Computed values

Crystal, Symmetry, Case, Functional, Remark, Result
SrCo3(P2O7)2, P21/c, -, r²SCAN+U, -, net spin moment 0.00 Bohr magnetons per atom
hexagonal barium molybdenum oxide BaMoO3, "P6_3/mmc, no. 194", "double counting: following, bands: pbesol, kelvin: 600", "PBEsol+DMFT at 600 K, paramagnetic", -, "charge gap of the paramagnetic DMFT solution 0.0 eV; DMFT quasiparticle mass enhancement m*/mb 1.98; γ_DMFT per f.u. 16.1 mJ/(mol K²); maximum persistent local moment μ_loc (one Cartesian component, paramagnetic DMFT) 0.87 Bohr magnetons; largest equal-time local moment ⟨m_z²⟩^(1/2) from dynamical mean-field theory (DMFT) 1.82 Bohr magnetons"
trigonal intermetallic TiZnSn6, "P-3, no. 147", -, r2SCAN, the magnetic order is undecided, net spin moment 0.13 Bohr magnetons per atom
AcPtPb, P63/mmc, -, r2SCAN, -, theoretical density 12.22 g/cc; E_hull (compound itself excluded from the hull) 101 meV/atom; cohesive energy per atom 4.86 eV atom⁻¹; N(EF) 0.66 per eV per atom